DFT results

crystal & symmetry & theory & result & expt. \\
\hline
TlMgCl3 & #194 & r2SCAN+rVV10 & energy of formation -1.83 eV per atom & - \\
Mg2TiO4 & Cmmm & DFT (r2SCAN) & density 3.55 g/cm³; energy above competing phases 79 meV/atom; cohesive energy 5.87 eV/atom & Mg2TiO4 (spinel, Fd-3m): density = 3.53 g/cm³ (X-ray density) \\